First-principles data

According to MS0, AgNCO in P21/m has a hole mass (harmonic mean over directions) of 1.591 m_e.
At the r2SCAN level, Fr₂RbLuF₆ (francium rubidium lutetium fluoride) in Fm3̄m (remark: doubtful: two programs disagree under PBEsol) shows a hole mass (harmonic mean over directions) of 8.407 m_e.